PET-OMat-S (machine-learned potential) run on tetragonal Co3CuAl2 (P4mm, no. 99) finished: shear modulus (VRH average) = 78.95 GPa, E_Hill = 203.5 GPa, elastic tensor component C11 = 214.1 GPa, elastic tensor component C12 = 129.0 GPa, elastic tensor component C13 = 138.7 GPa, elastic tensor component C33 = 202.2 GPa
PET-MAD-S 1.6 (machine-learned potential) run on tetragonal Mg4AgGa5 (P4/mmm, no. 123) finished: shear modulus (VRH average) = 18.67 GPa, E_Hill = 50.62 GPa, elastic tensor component C11 = 88.98 GPa, elastic tensor component C12 = 33.87 GPa, elastic tensor component C13 = 47.17 GPa, elastic tensor component C33 = 94.88 GPa